Simulation summary

SrBiMn<sub>2</sub>O<sub>6</sub> (P2<sub>1</sub>/m) was studied in r2SCAN+U, where its volume equals 11.5 Å³/atom.
Within r2SCAN0, LiBeCl<sub>3</sub> (Cc) is found to have a calculated E<sub>gap</sub> of 8.66 eV.
Within r2SCAN, Cs2CoP2 (Cmcm) (remark: the magnetic order is undecided) is found to have a magnetic moment of 0.00 Bohr magnetons per atom.
Within PBE, CsKPd (Pnma) is found to have an E<sub>form</sub> of 0.05 eV atom⁻¹.